DFT results

## amorphous Al₂O₃ surface bearing 7.2 OH groups per nm², inhibitor layer of ethanol (bound by EtOH + OH* → C2H5O* + H2O), cell footprint 1.11 nm²
rev-vdW-DF2//r2SCAN+rVV10 results
remark: r2SCAN+rVV10 missed its lab check on layers' densities and losses; one patch of a glass that a learned potential made; the slab has a lower form
reaction energy per added molecule (from 5.4 to 6.3 per nm²): 0.45 eV

## tetragonal (P42/nmc) ZrO2 with Lu on 6.25% of the cation sites and compensating vacancies on 1.56% of the O sites, clamped to the polar phase's (111) plane at +2% biaxial strain, in its own lowest orientation, one quasi-random Zr30Lu2O63 cell
PBEsol results
remark: the same calculation in r2SCAN+rVV10 missed its lab check; the tetragonal cell is distorted, and is tetragonal only on average
mean static permittivity (at fixed strain): 48.8
static permittivity normal to the film (at fixed strain, with its fourfold axis at about 55° to the film's normal): 28.9
lowest principal static permittivity (at fixed strain): 21.4
middle principal static permittivity (at fixed strain): 37.6
highest principal static permittivity (at fixed strain): 87.4

## α-cristobalite SiO₂(101) surface with 4.9 Si-CH₃ groups per nm², surface Si atom (bonded to 3 O, and to C of the adsorbate; 2.3 Å below the adsorbate-free surface's top heavy atom) beside reacted CO (turned into C2H3O (with CH3 from the slab, on Si)), coverage = 0.61/nm2
HSE06 ΔSCF on r2SCAN+rVV10 geometries results
remark: its lab check passed, but had no case like this; other products may be lower
core-level Si 2p3/2 binding energy (from the vacuum level of the adsorbate-free surface, calibrated to one measured line): 107.16 eV
core-level Si 2p3/2 binding-energy shift (relative to the substrate's own line): -0.30 eV

## gaseous Si(NHtBu)2⁺, doublet, cation of: bis(tert-butylamido)silicon
ωB97X-D3(BJ) results
Hirshfeld charge on the Si atom: 0.57 e
Hirshfeld charge on each tert-butylamido ligand: 0.21 e
Hirshfeld spin population on the Si atom: 0.67
Hirshfeld spin population on each tert-butylamido ligand: 0.17

## the aqueous cleavage of the B-O bond of B(OH)2-OPO(OH)2 (a cluster model of borophosphosilicate glass) by F⁻, 3 further explicit waters, etchant at 1 mol/L, associative path
ωB97M-V/SMD//B3LYP-D4 results
remark: this method missed its lab check
electronic energy of the reactant complex relative to the separated reactants: -99.5 kJ/mol
electronic energy of the first transition state relative to the separated reactants (B-F forms and H transfer): -74.7 kJ/mol
electronic energy of the intermediate relative to the separated reactants (adduct): -120.9 kJ/mol
electronic energy of the second transition state relative to the separated reactants (B-O breaks): -83.1 kJ/mol
electronic energy of the product complex relative to the separated reactants: -112.2 kJ/mol

## zinc blende Al0.67Sc0.33N with P on 8.33% of the anion sites, stress-free, one quasi-random Al32Sc16P4N44 cell
r2SCAN+rVV10 results
effective coordination number of P: 4.0
mean bond length of P: 2.316 Å

## gas-phase reaction SiMe(NMe2)3 → SiMe(NMe2)2 + NMe2
r2SCAN-D4//PBE0-D3(BJ) results
remark: not checked against measurements
bond dissociation enthalpy at 298 K: 369.1 kJ/mol

## Ruddlesden-Popper Ca2HfO4, (001) film at +2% biaxial strain, space group Pbca
r2SCAN+rVV10 results
remark: not checked against measurements
share of O in the valence band edge: 0.94
share of Hf in the conduction band edge: 0.78
share of Ca in the conduction band edge: 0.17
share of O in the conduction band edge: 0.05

## SiHBr₂* → SiHBr* + Br* on the Si-terminated TaSi₂(101̄2) surface
harmonic transition-state theory on RPBE//rev-vdW-DF2 results
remark: no saddle was found on the path
log10 of the forward rate constant in s⁻¹ (200 °C): 11.4
log10 of the forward rate constant in s⁻¹ (300 °C): 11.8
log10 of the forward rate constant in s⁻¹ (400 °C): 12.1

## Y₃Pd₂Si₃ (space group Cmcm, no. 63), crystal structure from r²SCAN, cell edges a, b, c in order of increasing length
PBEsol results
product ρλ of resistivity and mean free path (constant mean free path, along a): 24.9 ×10⁻¹⁶ Ω m²
product ρλ of resistivity and mean free path (constant mean free path, along b): 25.3 ×10⁻¹⁶ Ω m²
product ρλ of resistivity and mean free path (constant mean free path, along c): 69.8 ×10⁻¹⁶ Ω m²
product ρλ of resistivity and mean free path (constant mean free path, from the conductivity's mean over directions): 31.9 ×10⁻¹⁶ Ω m²

## Si(111), with one H on each top Si atom, C atom (in C5H3F6O2; bonded to H, O and 2 C) of reacted hexafluoroacetylacetone (enol) (turned into C5H3F6O2 (with H from the slab, on Si)), coverage 0.87 per nm²
r2SCAN on r2SCAN+rVV10 geometries results
remark: other products may be lower
Bader charge of C (ground state): 0.54 e
Bader charge of C (with the core hole, counting its charge): -0.55 e
adsorbate's gain of Bader electrons with the core hole (which overstates the charge transfer): 0.16

## Y₃Rh₂Si₃ (space group Cmcm, no. 63), crystal structure from r²SCAN, cell edges a, b, c in order of increasing length
r²SCAN results
product ρλ of resistivity and mean free path (constant mean free path, along a): 19.4 ×10⁻¹⁶ Ω m²
product ρλ of resistivity and mean free path (constant mean free path, along b): 33.3 ×10⁻¹⁶ Ω m²
product ρλ of resistivity and mean free path (constant mean free path, along c): 38.1 ×10⁻¹⁶ Ω m²
product ρλ of resistivity and mean free path (constant mean free path, from the conductivity's mean over directions): 27.8 ×10⁻¹⁶ Ω m²

## a-InZnO (In:Zn = 1:5), Zn atom (bonded to 4 O; 3.76 Å from the defect) at an O vacancy holding two H (charge 0; as two H on metals; the missing O was bonded to 3 In; nearest metals In at 2.0 Å, In at 2.3 Å, In at 2.8 Å, Zn at 3.5 Å and Zn at 3.6 Å)
HSE06 on r2SCAN geometries results
remark: such values missed their lab check; a learned potential made the glass
quadrupole coupling C_Q of ⁶⁷Zn: -21.0 MHz

## two-Si-backed N dangling-bond trap near Si₃N₄ on polar-face GaN, 3.3 Å into the amorphous Si3N4 from interface 2, the N face, (000-1), of GaN against Si3N4, total charge 0, reaction: N-H → bare N + H on a nearby anion
HSE06 results
remark: one path at one site in one model; the reactants have a lower arrangement; not checked against measurements
forward barrier: 1.72 eV
reaction energy (final less initial state): 1.27 eV

## clean molybdenum (110) surface, reaction Ti(NMe2)4 → Ti(NMe2)3* + NMe2* (Ti(NMe2)4 = tetrakis(dimethylamido)titanium), cell footprint 1.12 nm²
RPBE//r2SCAN+rVV10 results
remark: not checked against measurements
reaction energy (from the separated reactants to the adsorbed products): 0.37 eV

## sodium atom replacing tungsten in a free-standing 2H-WS₂ monolayer
rev-vdW-DF2 results
remark: such values missed their lab check
transition level above valence band (-1/-2): 1.99 eV
transition level below conduction band (-1/-2): -0.13 eV
transition level relative to the vacuum level (-1/-2): -3.94 eV